DFT results

Crystal; Case; Method; Remark; Result
pristine (0001) facet of α-phase Al2O3; O atom (bonded to C, and to Al of the surface) of intact adsorbed acetone, surface coverage 0.73 nm⁻²; r2SCAN on r2SCAN+rVV10 geometries; less sure, as electrons probably drifted into a level that the hole pulls down; "Bader charge on O in the core-hole state, including the charge of the hole -0.76 e; gain in QTAIM electron population of the adsorbate due to the core hole (exaggerates the charge transfer) 0.30"
polar o-HfO2 with 12.5% of the cations replaced by Al, placed by filling adjacent cation planes normal to its b axis in turn, and 3.12% of the O sites vacant for compensation; fully relaxed Hf28Al4O62 supercell; r2SCAN; not checked against measurements; ε∞ (mean) 4.49
a stack of amorphous HfO2 between TaN(001) electrodes; interface 2; HSE06; "one small model of the interface; this method failed its lab check on electron barriers"; energy separation of the Fermi level above the oxide valence band maximum 4.45 eV
aqueous half-reaction [MoOF5(OH)]²⁻ + e⁻ ⇌ [MoOF5(OH)]³⁻; -; r2SCAN-D4/SMD//B3LYP-D4 with 12 explicit outer waters; the method's mean absolute error on like measurements is 0.30 V; standard half-cell reduction potential versus SHE -0.60 V
wurtzite gallium mononitride; vacancy–Si complex (V_Ga–Si_Ga), charge 0, spin 1, about C1 symmetry, nucleus: Ga with 4 N at 1.93 to 1.95 Å, 1.93 Å from the atom with the most spin; r2SCAN on HSE06 geometries; "the ground state is unsure; the isotropic part lacks core polarization; in a test radical the isotropic part was over 25% off the all-electron value"; "isotropic hyperfine parameter a(⁶⁹Ga) -49.5 MHz; anisotropic part (A∥ − a_iso)/2 of the ⁶⁹Ga hyperfine interaction 1.68 MHz"
the reaction Ru(C2H5)* → Ru* + C2H5* on Ru(10-15); -; rev-vdW-DF2; this method puts whole depositions too far uphill; reaction energy relative to isolated adsorbed species, without coadsorbate interactions 0.09 eV
OH-terminated amorphous SiO2 (4.1 OH nm⁻²); "N atom (in a molecule with no bond to the surface; bonded to 2 H and N; accepting 2 H bonds from O; one of 2 alike) of intact adsorbed N2H4, surface coverage 0.69 nm⁻²"; r2SCAN ΔSCF on r2SCAN+rVV10 geometries; "its lab check passed, but had no case like this; one small patch, and a learned potential made the glass; the surface is metastable, as it has a lower form"; N 1s core-electron binding energy (CEBE) from the adsorbate-free substrate's vacuum level on a scale anchored to one measured line 407.03 eV
Ga dopant on the Al sublattice at the (10-10)-plane 180° domain wall in wurtzite AlN; IDB* boundary (zigzag), defect carrying charge 0, sheet density of one defect per 93 Å²; PBEsol on r2SCAN+rVV10 geometries; not checked against measurements; "binding energy between defect and domain wall, Eb > 0 for attraction 0.001 eV; magnitude of the energy change of the defect from one domain to the other 0.000 eV"